{"compound": "InAl2As3 (010)", "space_group": "Imm2", "system": "18.7 Å thick film", "method": "SCAN", "EA [eV]": 4.25}
{"compound": "Hf2TeSe3", "space_group": "P-3m1", "method": "r2SCAN+D3(BJ)", "remark": "doubtful: the average over energy may be far from the value at the Fermi level itself, and can even change the other way", "density of states N(E) averaged over approximately E_F ± 0.4 eV [states/eV per atom]": 0.063}
{"compound": "NiAs-type vanadium phosphide (10-10)", "system": "8.0 Å thick film", "method": "rVV10", "work function [eV]": 4.94}
{"compound": "FeOCl-type zirconium nitride bromide", "system": "sheet, 2-layer", "method": "HSE06@PBE", "valence band maximum below the vacuum level [eV]": 7.04}